With hybrid DFT (HSE06), we obtain for a (100) slab of TiNi2Al5 (I4/mmm) (film thickness 7.8 Å) (remark: doubtful: it includes the strain energy of another functional's geometry) a surface energy σ of 1.92 J/m2.
Calculations on Y3Au2Ga (P4/mmm) with SG4 yield a density of states N(E) averaged over approximately EF ± 0.2 eV of 0.599 states/eV per atom.
With PET-OMAD-S (machine-learned potential), we obtain for Mg5SeS3Te (Cm) a vt (polycrystal) of 3.455 km/s and a Debye temperature ΘD from the average sound velocity of 422.0 K.
With DFT (r2SCAN), we obtain for Ir2Co8NiPt (C2) (remark: doubtful: it includes the strain energy of another functional's geometry) a mixing enthalpy with respect to C2 IrCo4Ni and C2 IrCo4Pt of 1.882 meV atom⁻¹.
With DFT (LDA), we obtain for substitutional Mn on the vanadium site in tetragonal scheelite bismuth vanadate (I41/a) (on 1 of 4 sublattice sites) a total spin moment ms of the cell of 2 Bohr magnetons and a maximum local spin moment of 1.676 Bohr magnetons.
Calculations on the (110) surface of Pd4AuSn (C2/m) (3.6 Å film) with hybrid DFT (HSE06) yield a WF of 4.42 eV.
Calculations on substitutional N on the O site (next to 1 Ga and 1 Nb) in Ba2GaNbO6 (P4/mmm) (on 1 of 24 sublattice sites) with DFT-PBEsol yield an energy of substitution of 5.16 eV.
With WC, we obtain for a (001) slab of SrBiBS4 (C2/m) (film thickness 14.6 Å) a VBM depth below vacuum of 5.78 eV.